crystal, system, theory, remark, "transition-state level on the energy profile, with the gas-phase reactant as zero [eV]"
MoOF₄* → MoOF₃* + F* on Mo(110) precovered with 10.7 CO/nm², 1.12 nm² cell, rev-vdW-DF2, this method missed its lab check on clean surfaces' barriers; any barrier to entering the layer is left out, -0.54
reaction Ru(C6H6)(tmm)* → Ru(CH2C(CH)CH2)(C6H6)* + H* on Ru(0001) precovered with 10.1 O per nm², "1.59 nm² cell, tmm: trimethylenemethane", rev-vdW-DF2, this method missed its lab check on clean surfaces' barriers; any barrier to entering the layer is left out, 0.03